At the harmonic transition-state theory on RPBE//rev-vdW-DF2 level, breakdown of Mo(C6H6)(CO)2 already adsorbed on molybdenum (110) into Mo(C6H6)(CO)* and CO* (remark: close to its periodic image, so may depend on the cell's size; the saddle has no imaginary mode on a rigid slab; the barrier may be too low, as DFT didn't follow the whole path) shows a 300 °C reverse rate constant per site at unit coverages, log10(k/s⁻¹) of 9.2.
At the r²SCAN level, substitutional N on the O site in amorphous In-Zn-O (In:Zn = 1:2) (remark: a learned potential made the glass; not checked against measurements, and a related check on crystals missed; a single hole may be bound too weakly) shows a standard deviation over sites of the effective correlation energy U of 0.41 eV.
According to ωB97M-V//PBE0-D3(BJ), the gas-phase reaction SiCl3(NHiPr) → SiCl3(NH2) + propene (remark: not checked against measurements) has a heat of reaction at 298 K (ΔH, negative if exothermic) of 73.1 kJ mol⁻¹, a reaction Gibbs free energy at 298 K and 1 bar of 19 kJ mol⁻¹, a reaction Gibbs free energy at 500 K and 1 bar of -20 kJ mol⁻¹ and a reaction Gibbs free energy at 700 K and 1 bar of -59 kJ mol⁻¹.
According to transition-state theory on optB88-vdW//r2SCAN+rVV10, the reaction Si(OH)(OtBu)3 → C12H27O4Si* + H* (by O-H scission, opening one of the surface's Si-N bonds; Si(OH)(OtBu)3 = tris(tert-butoxy)(hydroxy)silane) on amorphous Si3N4 with 4.3×10¹⁴ cm⁻² NH2 and 4.3×10¹⁴ cm⁻² NH (lateral cell area 1.16 nm², under 10 Pa of gas) (remark: r2SCAN+rVV10 missed its lab check on sticking probabilities; a lower path may exist; crowded by its periodic images; its edge-sharing tetrahedra may be unusually reactive; one patch of a glass that a learned potential made; the product can fall back, so it assumes a further step that takes 1 s; the slab has a lower form) has a lg(r_net / s⁻¹) per site, competing pathways excluded, T = 150 °C of 3.0, a lg(r_net / s⁻¹) per site, competing pathways excluded, T = 250 °C of 2.8, a lg(r_net / s⁻¹) per site, competing pathways excluded, T = 350 °C of 0.0 and a lg(r_net / s⁻¹) per site, competing pathways excluded, T = 450 °C of -2.2.
According to ωB97X-D3(BJ), gaseous MoCpBr2⁺ (triplet, cation of: dibromo(cyclopentadienyl)molybdenum) has a net Hirshfeld charge on the Mo atom of 0.64 e, a charge on the Cp moiety from Hirshfeld population analysis of 0.43 e, a per-atom Br Hirshfeld charge of -0.03 e, a Mo Hirshfeld spin population of 1.70, a Hirshfeld spin density on the cyclopentadienyl ligand of 0.09 and a Hirshfeld Nα − Nβ for each Br atom of 0.10.
According to HSE06 ΔSCF on r2SCAN+rVV10 geometries, a C atom (bonded to 3 H and N; one of 2 alike) of intact adsorbed 1,3-dimethylimidazol-2-ylidene on CH3-functionalized a-SiO2 with 4.1 Si-CH3 sites per nm² (adsorbed at an areal density of 0.69/nm²) (remark: not checked against measurements; one small patch, and a learned potential made the glass) has a core-level C 1s binding-energy shift (relative to C bonded to 3 H and N in gaseous IMe) of -0.45 eV.
At the r2SCAN+rVV10 level, one H2 molecule in a-Al2SiO5 (single-cell bottleneck in a ring containing 3 aluminum, 3 silicon and 6 oxygen atoms, center-to-nearest-atom distance 1.82 Å in the pristine glass, closest approach 2.24 Å between H and O) (remark: a learned potential made the glass; bonds of the glass change) shows a hop distance over the barrier of 5.9 angstrom, a largest net atomic displacement in the glass network on barrier crossing of 0.3 angstrom, an energy barrier for that single jump from its higher-energy side at coarser settings of 0.90 eV and a single-hop migration barrier from the deeper site (coarser settings) of 1.27 eV.
At the PBEsol + Boltzmann transport with a constant mean free path level, ThCr2Si2-type YIr2Si2 (crystal structure from r2SCAN) (remark: the same calculation in r2SCAN missed its lab check) shows a low-field Hall coefficient R0 for H ∥ a at T = 295 K of 4.08 ×10⁻¹⁰ m³/C, a RH (ordinary, B → 0, B ∥ c, T = 295 K, negative if electron-like) of 3.33 ×10⁻¹⁰ m³/C and an ordinary ⟨RH⟩ (295 K, B → 0, orientation average) of 3.83 ×10⁻¹⁰ m³/C.
At the LDA level, the tetragonal (P42/nmc) phase of HfO2 doped with Mg on 3.12% of cation sites, with 1.56% of the O sites vacant for charge compensation (in-plane cell vectors of the polar phase's (111) plane scaled by -1% biaxial strain, own orientation of lowest energy, one special quasi-random Hf31MgO63 cell) (remark: the same calculation in r2SCAN+rVV10 missed its lab check; the tetragonal cell is distorted, and is tetragonal only on average) shows a total energy relative to the ferroelectric orthorhombic (Pca2_1) film of 40.2 meV per formula unit.
According to r2SCAN with HSE06 band edges, interstitial Ru in monoclinic HfO2 (P21/c) (remark: a lower state may be missing; a charge may not be stable; the carriers may be the host's own) has a maximum stable charge state of 5 e.
At the RPBE//rev-vdW-DF2 level, the reaction IrCp(CO)2* → Ir(cyclo[CCHCHCHCH])(CO)2* + H* on Ir(111) shows an energy barrier for the surface reaction from the adsorbed initial state of 0.69 eV and a TS energy vs. gas-phase reactant of -0.68 eV.
According to LAK on r2SCAN geometries, an In atom (bonded to 5 O; 3.95 Å from the defect) at an O vacancy (charge +2; the missing O was bonded to 4 In; nearest metals In at 2.2 Å, In at 2.4 Å, In at 2.4 Å, In at 2.7 Å and In at 4.0 Å) in amorphous In2O3 (remark: such values missed their lab check, which had only other elements; a learned potential made the glass; the sign means little, as η is near 1) has a QCC C_Q for In-115 of 132 MHz.
According to ωB97M-V//ωB97X-D3(BJ), gaseous TeOCl2 (name: dichlorooxotellurium) has an O 2p character of the orbital vacated on vertical ionization of 71 %, a Cl 3p character of the orbital vacated on vertical ionization of 16 %, a Te 5s character of the orbital vacated on vertical ionization of 6 %, a Te 5p character of the orbital vacated on vertical ionization of 5 % and a root-mean-square orbital radius r_rms of the electron removed by vertical ionization of 1.7 angstrom.
At the r2SCAN+rVV10 level, a shorted capacitor of wurtzite AlN (0001) between Ti(0001) electrodes (8 cation planes thick, hcp Ti strained to fit the film, single domain, planes counted from the interface that the polarization points away from) (remark: not checked against measurements; the electrode is strained by up to 5.9%; an interface reacted) shows a cation–anion polar displacement along the film normal in cation plane 1 of 3.19 angstrom, a cation–anion polar displacement along the film normal in cation plane 2 of 0.59 angstrom, a cation–anion polar displacement along the film normal in cation plane 3 of 0.60 angstrom, a cation–anion polar displacement along the film normal in cation plane 4 of 0.60 angstrom, a cation–anion polar displacement along the film normal in cation plane 5 of 0.60 angstrom and a cation–anion polar displacement along the film normal in cation plane 6 of 0.60 angstrom.
According to RPBE + defect scattering theory, substitutional O (O_Ni) in the off-centre configuration in trinickel silicide (Pm-3m) (remark: not checked against measurements) has a residual resistivity per atomic percent in the dilute limit of 62.2 μΩ cm per at.%.
According to B2GP-PLYP-D3(BJ)//ωB97X-D3(BJ), the gas-phase dissociative ionization e⁻ + GaMe3(C2H4) → GaMe3⁺ + C2H4 + 2 e⁻ (remark: not checked against measurements) has a thermochemical reaction threshold ΔE(0 K) of 8.75 eV.
At the r2SCAN + a Boltzmann size-effect model level, Ca2Pd3Ge (R-3m) ((0001) surface orientation, [11-20] transport direction, no grain boundaries, purely diffuse surface scattering) (remark: not checked against measurements; its bulk resistivity comes from a calculation that missed its lab check) shows a thin-film resistivity at 295 K and 5 nm thickness of 40.8 μΩ-cm, a thin-film resistivity at 295 K and 10 nm thickness of 30.1 μΩ-cm and a thin-film resistivity at 295 K and 20 nm thickness of 24.0 μΩ-cm.
At the a collision-limit estimate on PBE0-D3(BJ) level, the gas-phase reaction AlH2Cl → AlHCl + H (remark: not checked against measurements) shows an upper limit of log10 k∞ (k∞ in s⁻¹) at 200 °C of -19.6, an upper limit of log10 k∞ (k∞ in s⁻¹) at 300 °C of -13.2 and an upper limit of log10 k∞ (k∞ in s⁻¹) at 400 °C of -8.7.
According to LAK on r2SCAN geometries, an O atom (bonded to 1 In, 1 Ga and 1 Zn; 3.92 Å from the defect) at an O vacancy holding one H (charge +1; as H on metal; the missing O was bonded to 2 Ga and 1 Zn; nearest metals Zn at 2.2 Å, Ga at 2.2 Å, Ga at 2.4 Å, Zn at 2.8 Å and Ga at 3.2 Å) in amorphous InGaZnO4 (remark: such values missed their lab check; a learned potential made the glass) has an electric quadrupole coupling constant C_Q of the O-17 nucleus of 3.06 MHz.
At the ωB97M-V//ωB97X-D3(BJ) level, the gas-phase dissociative electron attachment e⁻ + WOCl3 → WCl3 + O⁻ (remark: not checked against measurements) shows a thermochemical reaction threshold ΔE(0 K) of 5.39 eV.
At the PBEsol level, the band of the Si-O stretch of O bonded to Mo and Si (mixed with the Mo-O stretch of O bonded to Mo and Si; bend of OH bonded to Si; one mode per cell) at the reacting site after the step O-H* + MoO2Cl2 → O-MoO2Cl* + HCl on (2×1)-reconstructed Si(100) surface with each dimer capped by one OH and one H and all OH on the same side of the row (lateral cell size 1.2 nm²) (remark: the product may have lower forms) shows a harm. freq. of 833 1/cm.
According to ωB97M-V//PBE0-D3(BJ), the gas-phase reaction Si(CH3)3(OC(CF3)(CHC(CF3)(O))) → Si(CH2)(CH3)(OC(CF3)(CHC(CF3)(O))) + CH4 (remark: not checked against measurements; spin-contaminated) has a ΔH_rxn at 298 K of 137.0 kJ mol⁻¹.
According to LAK on r2SCAN geometries, an In atom (bonded to 6 O; 2.87 Å from the defect) at interstitial H (charge -1; as a hydroxyl; nearest metals Ga at 2.3 Å, In at 2.5 Å, In at 2.7 Å, In at 2.9 Å and Zn at 3.2 Å) in amorphous indium gallium zinc oxide with an atomic ratio of In:Ga:Zn = 2:2:1 (remark: such values missed their lab check, which had only other elements; a learned potential made the glass; metals trap two of the electrons, and in HSE06 such forms are almost never as stable as charge +1) has a QCC C_Q for In-115 of 150 MHz.
According to r2SCAN+rVV10, Y-substituted wurtzite AlN (16.7% cation-site substitution) ((0001) layer, 0% biaxial strain, one quasi-random Al40Y8N48 structure, lowest polarization-inversion path found with no constraint on the path, 48 formula units) has a VTS per cation of 23.27 Å^3, an axial ratio c/a at the transition state of 1.604 and a theoretical energy gap (at the transition state) of 3.42 eV.
According to DD-PBE0, one added water molecule (whole or as two hydroxyls) in amorphous In-Zn oxide (In:Zn = 1:3) (at a site beside a void where it rests at charge 0 as two hydroxyls, with O bonded to Zn at 1.96 Å, Zn at 2.08 Å, Zn at 2.48 Å, and O bonded to Zn at 2.07 Å, In at 2.16 Å, Zn at 2.37 Å, Fermi level at the conduction band minimum, against water vapour) (remark: a learned potential made the glass; not checked against measurements, and a related check on crystals missed; without dispersion; one site in one model) has a defect formation energy E^f[X^q] for q = 0 of -0.79 eV.
At the ωB97M-V/SMD//B3LYP-D4 level, the transition state in the aqueous cleavage of the Ge-H bond of GeH2(GeH3)-H (a cluster model of germanium) by HF (3 further explicit waters, etchant at 1 mol/L, direct path with no adduct; at this point: Ge-F forms, Ge-H breaks and 4 H transfers) shows a Wiberg bond index of the Ge–H bond to the leaving group of 0.46, an IAO charge on the central Ge atom of 0.52 e, a leaving-hydrogen IAO charge of -0.23 e and a Wiberg bond index of the forming Ge–F bond of 0.30.
According to PBEsol on HSE06 geometries, an O vacancy (charge +2; 2.7 Å into the amorphous SiO2 from the interface; nearest its centre are O at 2.2 Å, O at 2.2 Å and Si at 2.5 Å) in a stack of SiO2/Si3N4 interface (remark: atoms' shifts narrowly missed their lab check; one small model of the interface) has a change in O 1s binding energy on introducing the defect (initial-state model, single atom, higher in value of 2 kinds of site 3.8 Å from the defect centre) of 1.79 eV, a defect-induced initial-state Si 2p core-level shift for one atom 3.8 Å from the defect center of 1.23 eV, an initial-state ΔBE(O 1s) due to the defect (single atom, lower ΔBE of 2 site types 3.9 Å from defect center) of 0.83 eV, a change in O 1s binding energy on introducing the defect (initial-state model, single atom, higher in value of 2 kinds of site 3.9 Å from the defect centre) of 1.01 eV and a defect-induced initial-state O 1s core-level shift for one atom 4.0 Å from the defect center of 1.60 eV.
According to LDA, wurtzite Al0.67Sc0.33N with charge-compensating vacancies on 2.08% of cation sites and 2.08% of N sites (cell and ions relaxed to zero stress, one Al31Sc16N47 SQS cell, single ferroelectric domain) has an e33 piezoelectric coefficient of 3.06 C/m², an e31 piezoelectric coefficient of -0.73 C/m², an e15 piezoelectric coefficient of -0.22 C/m² and an e31,f of -3.30 C/m².
At the B2GP-PLYP-D3(BJ)//ωB97X-D3(BJ) level, the gas-phase dissociative electron attachment e⁻ + TiCl3(NEtMe) → TiCl3⁻ + NEtMe (remark: not checked against measurements) shows a thermochemical reaction threshold ΔE(0 K) of 1.41 eV.
According to PBEsol + Boltzmann transport with a constant mean free path, calcium subnitride (R-3m) (crystal structure from r2SCAN) (remark: not checked against measurements; without dispersion, so weakly bound layers or chains may lie too far apart) has a Δρ⊥/ρ0 (orbital, averaged over three axes, Bλ = 100 T·nm) of 0.16 %, a Δρ⊥/ρ0 (orbital, averaged over three axes, Bλ = 1000 T·nm) of 13 %, a longitudinal orbital MR (three-axis average, field × mean free path = 100 T nm) of 0.10 % and a longitudinal orbital MR (three-axis average, field × mean free path = 1000 T nm) of 7.9 %.
At the r2SCAN+rVV10 level, the etch step *CoBr + *Br → CoBr2(g) (the Co is an adatom, and takes Br from the terrace) on Co(0001) at a terrace loading of 4.8 Br/nm² (lateral cell area of 0.84 nm²) (remark: the open-shell product is less sure) shows a ZPVE correction to the reaction energy to the isolated products of -0.02 eV.
At the optB88-vdW//rev-vdW-DF2 level, CHCCHC_ad → 2 CHC_ad on Ru(10-15) (remark: the same calculation in rev-vdW-DF2 missed its lab check) shows an energy barrier for the surface reaction from the adsorbed initial state of 1.09 eV.